Computed values

With Boltzmann equation in r2SCAN, we obtain for K2Ba7O16 (space group P-1, no. 2) (temperature: 300) a mean fractional phonon linewidth at room temperature from r²SCAN Boltzmann transport calculations of 9.12 %.
Calculations on AlInY4Si4 (space group P4/m, no. 83) with revTPSS yield a formation energy from the elements of -0.81 eV/atom.